DFT results

hexagonal silver copper sulfide (AgCuS) [P63/mmc]
functional: vdW-DF-cx
remark: doubtful: it relaxed to a cell whose proportions differ from the given one's by over 8%
ΔHf: -0.2 eV per atom